triclinic Mg4Sn2SiGeN8 (#1)
functional: DFT (PBEsol)
remark: doubtful
hole effective mass m_h* harmonically averaged over directions: 0.618 m_e

rhombohedral Cd4HgS5 (#160)
functional: DFT (r2SCAN)
hole effective mass m_h* harmonically averaged over directions: 0.312 m_e

monoclinic Sn2S3Se (#6), sheet, 2L
functional: DFT (LDA)
hole effective mass m_h* harmonically averaged over directions: 0.443 m_e

Sn5S9Se (Cm), sheet, 2 layers
functional: PBE+D3(BJ)
hole effective mass m_h* harmonically averaged over directions: 0.461 m_e

WMoTe4 (Cm), sheet, 1 layer
functional: rev-vdW-DF2
hole effective mass m_h* harmonically averaged over directions: 0.553 m_e

Pb3S2Se (Imm2)
functional: DFT (PBE)
hole effective mass m_h* harmonically averaged over directions: 0.154 m_e

InSe (R3m), sheet, 3 layers
functional: DFT (LDA)
hole effective mass m_h* harmonically averaged over directions: 1.442 m_e

In6Ga6S6TeSe5 (P31m)
functional: PBE+D3(BJ)
hole effective mass m_h* harmonically averaged over directions: 0.305 m_e
mixing enthalpy with respect to P-6m2 InGaSSe and P-6m2 InGaSTe: 0.376 meV atom⁻¹